Computed values

* Cu2AlBS4 [I-4], (001) biaxial strain, ε = -0.8%: HISS lowest optical phonon at the zone centre (negative if imaginary) 92.89 cm⁻¹
* LuCuSn [P63/mmc]: DFT (r2SCAN) lowest optical phonon at the zone centre (negative if imaginary) -115.3 cm⁻¹
* Li2Nb2Se3O [P3m1]: DFT (LDA) lowest optical phonon at the zone centre (negative if imaginary) -71.04 cm⁻¹, mean electronic relative permittivity 12.15, long-wavelength refractive index (mean over directions) 3.486
* ordered MgS0.2Te0.8 [I-4m2]: PET-OMAD-S (machine-learned potential) lowest optical phonon at the zone centre (negative if imaginary) 37.01 cm⁻¹, mean lattice thermal conductivity at 300 K 5.543 W/(m K), lattice thermal conductivity across the c axis at 300 K 6.449 W/(m K), mean lattice thermal conductivity at 300 K with a single isotope of each element 5.688 W/(m K)